{"formula": "CsAlF4", "sg": "P-62m", "xc": "r2SCAN, for one domain at 0 K", "absolute c-axis piezoelectric strain coefficient d33 [pC/N]": 0.0}
{"formula": "orthorhombic barium magnesium fluoride", "sg": "Cmc2_1", "xc": "r2SCAN, for one domain at 0 K", "absolute c-axis piezoelectric strain coefficient d33 [pC/N]": 9.0}